Calculated properties

Formula; System; Functional; Remark; q_Si (IAO, ground state) [e]
SiO2-covered Si(111); "Si atom (bonded to 3 O at 1.62 to 1.64 Å and 1 Si at 2.45 Å; 1.3 Å from the defect's centre; 6.1 Å into the amorphous SiO2 from the other interface) at an O vacancy (charge 0; 5.6 Å into the amorphous SiO2 from the interface) in a stack"; HSE06; one small model of the interface; 1.35
orthorhombic Hf0.5Zr0.5O2(100) on amorphous SiO2; "Si atom (bonded to 3 O at 1.60 to 1.75 Å and 1 Hf at 2.96 Å; 1.3 Å from the defect's centre; 0.2 Å into the amorphous SiO2 from the interface) at an O vacancy (charge 0; 0.4 Å into the orthorhombic Hf0.5Zr0.5O2 from the interface) in a stack"; HSE06; "one small model of the interface; the alloy is an ordered stand-in"; 1.08
SiO2 on the polar faces of 4H-SiC; "Si atom (bonded to 3 C at 1.75 to 1.80 Å; 3.6 Å from the defect's centre; 1.2 Å into the 4H-SiC from the interface at the Si face (0001) of 4H-SiC) at a C dangling bond (backed by three Si, a C adatom over a second-layer C) with N in place of the C (charge 0; 0.3 Å into the amorphous SiO2 from the interface at the Si face (0001) of 4H-SiC) in a stack"; HSE06; "one small model of the interface; atoms move off their sites"; 1.18
SiO2-on-Si3N4 structure; "Si atom (bonded to 4 N at 1.64 to 1.84 Å; 1.6 Å from the defect's centre; 3.9 Å into the amorphous Si3N4 from the interface) at an N dangling bond (backed by two Si) (charge -1; 4.4 Å into the amorphous Si3N4 from the interface) in a stack"; HSE06; one small model of the interface; 1.46